| Formula | Space group | Theory | Net magnetic moment [μB/atom] |
|---|---|---|---|
| NaPd7O12 | Im-3 | DFT-r2SCAN | 0.00 |
| ScZrBi2 | P-3m1 | r2SCAN+rVV10 | 0.00 |